First-principles data

When the (010) surface of Rb5Ba4Ta4O16 (Cmmm) is calculated with r²SCAN+rVV10, the surface energy is 0.07 J/m².
We ran r2SCAN meta-GGA on Al<sub>32</sub>AsP<sub>31</sub> (Pm) and found that its shear modulus is 49 GPa and its Young's modulus is 123 GPa.
We ran r2SCAN meta-GGA on BaNb16V9Cr12Si8 (P-6m2) and found that its largest atomic moment is 0.08 μB, its magnetisation is 0.01 T and its size of the spin polarisation at Fermi level is 6 %.
We ran HSE06 hybrid DFT on NaScSnN2 (P63mc) and found that its calculated least direct gap is 2.05 eV.